Computed values

With WC, we obtain for Ga5InP3As3 (P3m1) (remark: doubtful: it includes the strain energy of another functional's geometry) an energy of formation of -0.30 eV per atom. With HSE06 hybrid DFT, we obtain for Li2KF3 (Immm) (+1.6% biaxial strain in the (010) plane) a lattice constant a of 3.529 Å, a lattice constant b of 3.993 Å, a lattice constant c of 10.08 Å, a density of 2.572 g/cm³, a mean distance to the nearest neighbour of 2.062 Å and a shortest distance from K to its first shell of neighbours of 2.665 Å. With DFT (PBEsol), we obtain for CaSb2SnO6 (R3) (+1.5% shear strain between [1-100] and [0001]) an energy relative to the unstrained cell of 0.228 meV/atom and a shear stress of 0.307 GPa. Calculations on ZnMg3Ba4Ge4 (I-42m) with DFT (PBEsol) yield a bulk modulus of 36 GPa. With PET-OMAD-S (machine-learned potential), we obtain for ordered LiMg0.5Zn0.5 (Fm-3m) a volume of 16.4 Å³ per atom. Calculations on Al4HgSb4S (R3m) with DFT-LDA (remark: doubtful: it includes the strain energy of another functional's geometry) yield an energy of formation of -0.21 eV per atom. Calculations on AlNaPH (P6_3mc) (at 10 GPa) with DFT-LDA yield a volume of 13.8 Å³ per atom. Calculations on GdTeSe2O (P4/nmm) with DFT (PBEsol) yield a density of states within about 0.2 eV of the Fermi level of 0.145 states/eV per atom, a spin polarisation near the Fermi level of -1.08 % and a largest spin moment on one atom of 6.783 μB. With RPA@r²SCAN, we obtain for SnCuAgZr (F-43m) an energy of formation of -0.09 eV per atom. Calculations on CuKH2 (I-42d) with HSE12+SOC yield a mean electron mass of 0.40 electron masses. With PET-OMAD-S+D3(BJ) (machine-learned potential), we obtain for ZrSi2N4 (R3m) an energy of formation of -1.15 eV per atom. As measured, unstrained B2S3 (phase not stated) has a band gap of 3.7 eV. With HSE06 hybrid DFT, we obtain for B2S3 (Cmc2_1) (+1% uniaxial strain along [100]) a calculated band gap of 3.07 eV. With SCAN+rVV10, we obtain for Ga2InB2P5 (R3m) a mean electron mass of 0.32 electron masses. With r2SCAN meta-GGA, we obtain for TaNb3Mo4 (Pmm2) a volume of 17.0 Å³ per atom. Calculations on ordered Hg0.5Mg0.5Se (Pmc2_1) (+3.6% biaxial strain in the (001) plane) with PET-OMAD-S+D3(BJ) (machine-learned potential) yield a lowest optical phonon at the zone centre (negative if imaginary) of 16.32 cm⁻¹. Calculations on ordered Hf0.5Zr0.5Mg5 (C2/m) with r²SCAN+rVV10 yield an energy of formation of 0.08 eV per atom.